According to GGA-PBEsol, CuMnSc2Ge4 in Amm2, orthorhombic has a magnetization M of 0.1 μ_B/atom.
According to SOGGA11, Fe2BiO in I41/amd has a magnetization M of 0.0 μ_B/atom.
At the r²SCAN level, D019 Mn3Ge (uniaxial strain ε = +1.5% along [0001]) shows a magnetization M of 2.6 μ_B/atom. Experiment gives unstrained Mn3Ge (D0_22, I4/mmm) a saturation moment per atom of 0.23 μB (298 K, composition Mn3.4Ge).
At the GGA-PBEsol level, Ni7Rh in Fm-3m, cubic ((001) in-plane biaxial strain of -1.6%) shows a magnetization M of 0.6 μ_B/atom.
At the HISS level, MnGa4 in Im-3m (remark: not the ground state) shows a magnetization M of 0.5 μ_B/atom.
At the GGA-PBEsol level, MgCu2Zn3O6 in P31m shows a magnetization M of 0.2 μ_B/atom.
According to HSE, CuGdMg2 in I4/mmm, tetragonal (lattice fixed to that of Mg2GdAg) has a magnetization M of 0.0 μ_B/atom.
At the r2SCAN-L level, PbFe2Sr3O9 in P-3m1, trigonal shows a magnetization M of 0.5 μ_B/atom.